monoclinic zirconia (P2_1/c), germanium–germanium complex (GeZr–GeZr), charge -2, atom: O with 1 Ge at 1.86 Å and 2 Zr at 2.20 to 2.24 Å, 1.9 Å from the defect by DFT-r2SCAN -> Bader charge of O (ground state) -1.29 e, change in the Bader charge of O (from the perfect crystal) 0.07 e
rhombohedral LaAlO3 (R-3c), N on O's site next to interstitial H, charge 0, atom: O with 2 Al at 1.91 Å and 4 La at 2.44 to 2.82 Å, 4.7 Å from the defect by DFT-r2SCAN -> Bader charge of O (ground state) -1.55 e, change in the Bader charge of O (from the perfect crystal) 0.00 e
Pt(111), with a quarter layer of O in fcc hollows (2×2), surface O atom (bonded to 2 Pt, and to Ru of the adsorbate; 0.3 Å above the adsorbate-free surface's top heavy atom) beside the adsorbed product of the step Ru(dmbd)(CO)3 → Ru(dmbd)(CO)2* + CO* (dmbd = 2,3-dimethylbutadiene), coverage 0.94 per nm² by r²SCAN on r²SCAN+rVV10 geometries (remark: the program warned about the relaxation's electronic state; the product may have lower forms) -> Bader charge of O (ground state) -0.78 e, Bader charge of O (with the core hole, counting its charge) -0.64 e
β-gallium oxide, aluminum–indium complex (AlGa–InGa), charge 0, on the Ga site with 6 O at 1.94 to 2.07 Å by DFT-r2SCAN -> Bader charge of O (one atom 1.3 Å from the defect's centre) -1.39 e, Bader charge of O (one atom 1.4 Å from the defect's centre) -1.38 e, Bader charge of O (one atom 2.4 Å from the defect's centre) -1.39 e, Bader charge of O (one atom 2.5 Å from the defect's centre) -1.39 e, Bader charge of O (mean over 2 atoms 2.6 Å from the defect's centre) -1.31 e, Bader charge of Ga (one atom 2.7 Å from the defect's centre) 1.99 e
ordered Hf0.5Zr0.5O2 (Pc), scandium–tantalum complex (ScHf–TaHf), polar orthorhombic phase, Hf and Zr in alternate (001) planes, charge 0, atom: O with 1 Ta at 2.00 Å, 2 Zr at 2.12 to 2.25 Å and 1 Sc at 2.42 Å, 2.0 Å from the defect by DFT-r2SCAN -> Bader charge of O (ground state) -1.28 e, change in the Bader charge of O (from the perfect crystal) 0.06 e
hydroxylated bixbyite In2O3(111), with 3.4 bridging OH per nm², surface O atom (bonded to 3 In; accepting an H bond from N; 0.4 Å below the adsorbate-free surface's top heavy atom) beside reacted Hf(NEtMe)4 (turned into C12H33HfN4 (with H from the slab, on O)), coverage 0.56 per nm² by r²SCAN on r²SCAN+rVV10 geometries (remark: other products may be lower) -> Bader charge of O (ground state) -1.26 e, Bader charge of O (with the core hole, counting its charge) -0.81 e
m-hafnium oxide, carbon–tantalum complex (CO–TaHf), charge +3, on the O site with 3 Hf at 2.04 to 2.14 Å by DFT-r2SCAN -> Bader charge of O (mean over 2 atoms 4.1 Å from the defect's centre) -1.32 e, Bader charge of Hf (one atom 4.2 Å from the defect's centre) 2.65 e
hexagonal La2O3 (P-3m1), Al on La's site next to Al on La's site, charge 0, atom: O with 5 La at 2.44 to 2.86 Å, 3.6 Å from the defect by DFT-r2SCAN -> Bader charge of O (ground state) -1.41 e, change in the Bader charge of O (from the perfect crystal) 0.03 e
a-Al2O3 functionalized with OH at 7.2 groups/nm², surface O atom (bonded to 3 Al; accepting an H bond from O; 2.9 Å below the adsorbate-free surface's top heavy atom) beside the adsorbed product of the step O-H* + TiCl4 → O-TiCl3* + HCl, coverage 0.90 per nm² by r²SCAN on r²SCAN+rVV10 geometries (remark: one small patch, and a learned potential made the glass; the surface is metastable, as it has a lower form; the product may have lower forms) -> Bader charge of O (ground state) -1.63 e, Bader charge of O (with the core hole, counting its charge) -0.94 e
amorphous SiO2 between TiN(001) electrodes with 1.7 more O per nm², O atom (bonded to 2 Si at 1.61 to 1.66 Å with an angle of 134°; 2.6 Å from the defect's centre; 3.7 Å into the amorphous SiO2 from the electrode's outer plane) at an O vacancy (3.9 Å into the amorphous SiO2 from the electrode's outer plane) in a stack by DFT-r2SCAN (remark: one small model of the interface) -> Bader charge of O (ground state) -1.66 e, gain of electrons on the atom with a core hole (in the bands within about 1 eV of the Fermi level) 0.00
hydroxylated bixbyite Y2O3(111), with 3.1 bridging OH per nm², O atom (in C2F3O2; bonded to C, and to 2 Y of the surface) of the adsorbed product of the step OH* + CF3COOH → O2CCF3* + H2O, coverage 0.52 per nm² by r²SCAN on r²SCAN+rVV10 geometries (remark: the product may have lower forms) -> Bader charge of O (ground state) -1.27 e, Bader charge of O (with the core hole, counting its charge) -0.74 e, adsorbate's gain of Bader electrons with the core hole (which overstates the charge transfer) 0.23
bare TiN(100), O atom (bonded to C and Si, and to Ti of the surface; O-C 1.43 Å, O-Si 1.70 Å, O-surface Ti 2.21 Å) of intact adsorbed Si(OEt)4, coverage 0.86 per nm² by r²SCAN on r²SCAN+rVV10 geometries (remark: the hole is probably overscreened in this small cell) -> Bader charge of O (with the core hole, counting its charge) -0.81 e, adsorbate's gain of Bader electrons with the core hole (which overstates the charge transfer) 0.39
a-Ta2O5 functionalized with OH at 4.7 groups/nm², surface O atom (bonded to 2 Ta, and to Hf of the adsorbate; 1.9 Å below the adsorbate-free surface's top heavy atom) beside reacted Hf(NMe2)4 (turned into C8H26HfN4 (with H2 from the slab, on O)), coverage 0.79 per nm² by r²SCAN on r²SCAN+rVV10 geometries (remark: one small patch, and a learned potential made the glass; the surface is metastable, as it has a lower form; other products may be lower) -> Bader charge of O (ground state) -1.28 e, Bader charge of O (with the core hole, counting its charge) -0.79 e
HfSiO4 (I41/amd), Al on Si's site next to P on Si's site, charge 0, atom: O with 1 P at 1.55 Å and 2 Hf at 2.20 to 2.36 Å, 1.5 Å from the defect by DFT-r2SCAN -> Bader charge of O (ground state) -1.48 e, change in the Bader charge of O (from the perfect crystal) 0.00 e
bare Ru(0001) slab, O atom (bonded to C and Si, and to Ru of the surface; one of 2 alike) of intact adsorbed Si(nPr)(OMe)3, coverage 0.63 per nm² by r²SCAN on r²SCAN+rVV10 geometries -> Bader charge of O (ground state) -1.37 e, Bader charge of O (with the core hole, counting its charge) -0.83 e, adsorbate's gain of Bader electrons with the core hole (which overstates the charge transfer) 0.37
OH/H-terminated Si0.5Ge0.5(100) (OH on Si and H on Ge of each dimer, alternating sides along the row), surface O atom (bonded to H, Si and Ge; 1.4 Å below the adsorbate-free surface's top heavy atom) beside intact adsorbed RuO4, coverage 0.82 per nm² by r²SCAN on r²SCAN+rVV10 geometries (remark: one random arrangement of the alloy; at best metastable, as a reacted form is lower; a bond of the surface opens) -> Bader charge of O (ground state) -1.42 e, Bader charge of O (with the core hole, counting its charge) -0.92 e
bare rutile TiO2(110), surface O atom (bonded to 2 Ti, and to Si of the adsorbate; 0.2 Å above the adsorbate-free surface's top heavy atom) beside the adsorbed product of the step Si2Cl6 → SiCl3* + SiCl3* (SiCl3 = trichlorosilyl), coverage 0.87 per nm² by r²SCAN on r²SCAN+rVV10 geometries (remark: the product may have lower forms) -> Bader charge of O (ground state) -1.48 e, Bader charge of O (with the core hole, counting its charge) -0.88 e
CoSi2 (Fm-3m), interstitial O, another low site, O next to 2 Si and 2 Co, 1.33 Å from the nearest ideal Si site by DFT-r2SCAN -> Bader charge of O -1.64 e, Bader volume of O 10.0 Å³
periclase (magnesium oxide), gallium–vacancy complex (GaMg–VO), charge -1, atom: O with 5 Mg at 1.96 to 2.09 Å and 1 Ga at 2.49 Å, 2.5 Å from the defect by DFT-r2SCAN (remark: leaves out electrons in basins with no nucleus) -> Bader charge of O (ground state) -1.64 e, change in the Bader charge of O (from the perfect crystal) 0.03 e
(101) surface of α-cristobalite SiO2 with a single-silanol density of 4.9 nm⁻², surface O atom (bonded to Si, and to Al of the adsorbate; 0.4 Å below the adsorbate-free surface's top heavy atom) beside the adsorbed product of the step O-AlEt2* → O-AlHEt* + CH2=CH2 (earlier: AlEt3 monomer binds at O-H and loses Et as C2H6), coverage 0.61 per nm² by r²SCAN on r²SCAN+rVV10 geometries (remark: the product may have lower forms) -> Bader charge of O (ground state) -1.63 e, Bader charge of O (with the core hole, counting its charge) -0.90 e
IGZO (InGaZnO4) (R3m), cation-ordered R3m structure by DFT-r2SCAN -> Bader charge of O (on the site beside 3 Ga) -1.33 e, Bader charge of Ga (on the site beside 5 O) 1.95 e, Bader charge of O (on the site beside 1 Ga and 3 In) -1.30 e, Bader charge of In (on the site beside 6 O) 1.95 e, Bader charge of O (on the site beside 1 Zn and 3 In) -1.29 e, Bader charge of Zn (on the site beside 4 O) 1.30 e
W(110) with one threefold-site O atom per two top-layer W atoms (2×1 periodicity), O atom (in C5MoO5; bonded to C; one of 5 alike) of reacted Mo(CO)6 (split into C5MoO5 (on O) and CO (on W)), coverage 0.88 per nm² by r²SCAN on r²SCAN+rVV10 geometries (remark: other products may be lower) -> Bader charge of O (ground state) -1.15 e, Bader charge of O (with the core hole, counting its charge) -0.73 e, adsorbate's gain of Bader electrons with the core hole (which overstates the charge transfer) 0.66, range of the initial-state O 1s shifts over the like atoms (highest less lowest) 0.72 eV
4H-SiC(0001) surface with one OH bonded to each topmost Si atom, surface O atom (bonded to Si, and to Ti of the adsorbate; level with the adsorbate-free surface's top heavy atom) beside the adsorbed product of the step O-H* + Ti(NMe2)4 → O-Ti(NMe2)3* + HNMe2, coverage 1.02 per nm² by r²SCAN on r²SCAN+rVV10 geometries (remark: an idealized termination; the product may have lower forms) -> Bader charge of O (ground state) -1.46 e, Bader charge of O (with the core hole, counting its charge) -0.87 e
wurtzite ZnO (P63mc), Na on Zn's site next to interstitial Li, charge 0, atom: O with 1 Li at 1.87 Å, 3 Zn at 1.97 to 1.99 Å and 1 Na at 2.25 Å, 1.9 Å from the defect by DFT-r2SCAN -> Bader charge of O (ground state) -1.34 e, change in the Bader charge of O (from the perfect crystal) -0.07 e
clean GaN(10-10), O atom (bonded to C; O-C 1.14 Å; one of 2 alike) of intact adsorbed W(CO)6, coverage 1.01 per nm² by r²SCAN on r²SCAN+rVV10 geometries (remark: at best metastable, as a reacted form is lower) -> Bader charge of O (ground state) -1.12 e
AlSb (F-43m), O on Sb's site at the intrinsic stacking fault on (111), charge +1 by r²SCAN (VASP) -> Bader charge of O (on the site nearest the fault plane) -1.7 e, shortest O-Al distance (on the site nearest the fault plane) 1.931 Å, displacement of O off its site (on the site nearest the fault plane) 0.75 Å, Bader charge of O (far from the fault) -1.7 e, shortest O-Al distance (far from the fault) 1.933 Å, displacement of O off its site (far from the fault) 0.71 Å
Mo(110) with one threefold-site O atom per two top-layer Mo atoms (2×1 periodicity), O atom (in C3H7O; bonded to C, and to 3 Mo of the surface) of reacted Ti(OiPr)4 (split into C9H21O3Ti (on Mo and O) and C3H7O (on Mo)), coverage 0.55 per nm² by r²SCAN on r²SCAN+rVV10 geometries (remark: other products may be lower) -> Bader charge of O (ground state) -1.15 e, Bader charge of O (with the core hole, counting its charge) -0.75 e, adsorbate's gain of Bader electrons with the core hole (which overstates the charge transfer) 0.50
Ir(111) surface with a 1/4 ML (2×2) oxygen overlayer in fcc hollow sites, O atom (bonded to S) of intact adsorbed SOCl2, coverage 0.98 per nm² by r²SCAN on r²SCAN+rVV10 geometries (remark: at best metastable, as a reacted form is lower) -> Bader charge of O (ground state) -1.18 e, Bader charge of O (with the core hole, counting its charge) -0.75 e, adsorbate's gain of Bader electrons with the core hole (which overstates the charge transfer) 0.74
cuprite cuprous oxide, magnesium–sodium complex (MgCu–NaCu), charge +1 by DFT-r2SCAN -> Bader charge of O (mean over 2 atoms 1.7 Å from the defect's centre) -1.24 e, Bader charge of O (mean over 2 atoms 2.5 Å from the defect's centre) -1.21 e, Bader charge of Cu (mean over 3 atoms 2.9 Å from the defect's centre) 0.51 e, Bader charge of Cu (mean over 2 atoms 3.4 Å from the defect's centre) 0.52 e, Bader charge of O (mean over 2 atoms 4.1 Å from the defect's centre) -1.13 e, Bader charge of Cu (one atom 4.2 Å from the defect's centre) 0.56 e
argutite (germanium dioxide), platinum atom occupying a germanium lattice site (PtGe), charge 0 by DFT-r2SCAN -> Bader charge of O (mean over 6 atoms 2.0 Å from the defect's centre) -1.14 e, Bader charge of Ge (mean over 2 atoms 2.9 Å from the defect's centre) 2.59 e, Bader charge of O (mean over 4 atoms 3.3 Å from the defect's centre) -1.29 e, Bader charge of Ge (mean over 3 atoms 3.4 Å from the defect's centre) 2.58 e
monoclinic HfO2(010) between W(110) electrodes with 5.6 more O per nm², O atom (bonded to 3 Hf at 2.02 to 2.12 Å; 2.2 Å from the defect's centre; 3.8 Å into the monoclinic HfO2(010) from the electrode's outer plane) at an O vacancy (1.9 Å into the monoclinic HfO2(010) from the electrode's outer plane) in a stack by DFT-r2SCAN (remark: one small model of the interface) -> Bader charge of O (ground state) -1.36 e, gain of electrons on the atom with a core hole (in the bands within about 1 eV of the Fermi level) 0.00
monoclinic HfO2(010) between Mo(110) electrodes with 5.6 more O per nm², O atom (bonded to 1 Hf at 1.97 Å and 2 Mo at 1.98 to 2.08 Å; 3.0 Å from the defect's centre; 1.3 Å outside the electrode's outer plane) at interstitial O (3.8 Å into the monoclinic HfO2(010) from the electrode's outer plane) in a stack by DFT-r2SCAN (remark: one small model of the interface; includes a wider rearrangement of the stack; atoms move off their sites) -> Bader charge of O (ground state) -1.22 e